{"formula": "amorphous InGaZnO4 of low density (4.75 g/cm³)", "case": "Ga atom (bonded to 4 O; 3.60 Å from the defect) at an O vacancy holding one H (charge -1; as H on metal; the missing O was bonded to 1 In, 1 Ga and 1 Zn; nearest metals Zn at 1.6 Å, Ga at 2.0 Å, In at 2.5 Å, Ga at 3.2 Å and Zn at 3.7 Å)", "xc": "r²SCAN", "remark": "not checked against measurements; a learned potential made the glass; metals trap two of the electrons, and in HSE06 such forms are almost never as stable as charge +1; without the cell's charged background, about 0.2 eV higher per unit of positive charge; with the core hole its sign may differ", "Ga 1s XPS binding energy shift (initial-state approximation) referenced to the mean of all Ga sites in the defect-free film [eV]": 0.35, "change in the atom's initial-state Ga 1s binding energy on introducing the defect [eV]": -0.03}